[r2SCAN on HSE06 geometries] diamond cubic silicon, H_i defect, charge 0, spin 1/2, about D3d symmetry, nucleus: Si with 4 Si at 2.36 Å, 6.68 Å from the atom with the most spin, mean of 6 alike (remark: this charge is never the stable one; probably depends on the cell's size; rough, as it's sensitive to the k-mesh; the isotropic part lacks core polarization): isotropic hyperfine interaction with the ²⁹Si nucleus = -7.51 MHz, anisotropic HF interaction constant b for ²⁹Si (defined by A∥ = a + 2b) = -0.02 MHz
[HSE06-D3(BJ)//r2SCAN+rVV10 with a CCSD(T) cluster correction] H-Ge(110) surface with each top Ge atom singly terminated, etch step (*Ge)(*GeH)2GeH + HF(g) + NH3(g) → (*Ge)(*GeH)2GeF + H2(g) + NH3(g) (HF replacing H, with NH3 as the proton's relay), 1.36 nm² cell (remark: not checked against measurements): ΔE_ads of the co-adsorbed reactant pair (negative if favorable) = -0.75 eV, E(separated products) − E(separated reactants) = -0.25 eV, reaction energy before product desorption (relative to isolated reactants) = -0.56 eV, total desorption energy of the two gaseous products = 0.31 eV
[HSE06] monoclinic HfO2 in P21/c, N on O's site, on the O site with 3 Hf neighbours at a mean 2.08 Å, net spin 0 μB at charge +3 and 1 μB at charge +2, in a metastable form at charge +3 (remark: one charge is never the lowest (negative U); a lower electronic state was found; such values missed their lab check): relaxation energy in charge state +3, from the equilibrium geometry of charge state +2 = 1.20 eV, Huang–Rhys factor S for relaxation in charge state +3 from the geometry of charge state +2 = 33, effective vibrational energy ħΩ of the charge +3 state along the +3/+2 configuration coordinate = 31 meV, relaxation energy in charge state +2, from the equilibrium geometry of charge state +3 = 1.48 eV, Huang–Rhys factor S for relaxation in charge state +2 from the geometry of charge state +3 = 38, effective vibrational energy ħΩ of the charge +2 state along the +3/+2 configuration coordinate = 35 meV
[r²SCAN] amorphous InGaZnO4 (cooled at 270 K/ps), Ga atom (bonded to 4 O; 3.60 Å from the defect) at interstitial H (charge +1; as a hydroxyl; nearest metals Ga at 2.3 Å, Zn at 2.5 Å, Zn at 2.7 Å, In at 2.8 Å and In at 3.5 Å) (remark: not checked against measurements; a learned potential made the glass; includes a lasting rearrangement of the glass; without the cell's charged background, about 0.2 eV higher per unit of positive charge; with the core hole its sign may differ): initial-state Ga 1s core-level shift (CLS) from the mean Ga binding energy in the defect-free film = -0.14 eV, Ga 1s binding energy shift in the initial-state approximation, relative to the same atom without the defect = 0.00 eV
[r2SCAN+rVV10] glassy Al3O3N, reaction Al-N + H2O → Al-OH + H-N of one molecule with one Al-N bond, at one 1.89 Å bond picked as typical, with the attacked Al bonded to 2 O and 2 N, and the leaving N to 4 Al at angles of 95°, 105° and 127° to the bond (remark: this method missed its lab check on reaction energies; a learned potential made the glass; other bonds change too; the search is unsure in glasses with a metal; the molecule falls apart with no barrier; the attacked bond doesn't fully break): E(product) − E(empty glass) − E(free molecule) = 0.45 eV
[PBE0-D3(BJ)] gaseous PH2(OtBu): permanent dipole moment = 2.17 D, energy of the highest-lying occupied molecular orbital = -7.16 eV, calculated HOMO/LUMO gap, ΔEH-L = 6.87 eV, zero-point correction = 377.8 kJ/mol, S°(298 K) = 364 J/(mol K), harmonic wavenumber of the most intense infrared absorption = 975 cm^-1
[HSE06 on r2SCAN geometries] a-InGaO (In:Ga = 2:1), In atom (with a share of the trapped electrons; neighbours O at 2.15, 2.23, 2.24, 2.27 and 2.31 Å; nearest metal In at 2.79 Å; 1.99 Å from the defect) at an O vacancy (charge 0; the missing O was bonded to 3 In and 1 Ga; nearest metals In at 1.7 Å, In at 2.0 Å, Ga at 2.2 Å, In at 2.7 Å and Ga at 3.3 Å) (remark: such values missed their lab check, which had only other elements; a learned potential made the glass; includes a lasting rearrangement of the glass): QCC C_Q for In-115 = -131 MHz, EFG asymmetry parameter η = 0.49
[RPBE at r2SCAN's lattice] alpha-quartz silicon dioxide in P3221, (F_i + C_O) complex, charge +1, C1 symmetry, local vibrational mode: the 2nd highest of 2, an asymmetric Si-C-Si stretch, in a phonon gap (remark: its lab check passed, but had no case like this): harmonic wavenumber ν̃ = 947 cm^-1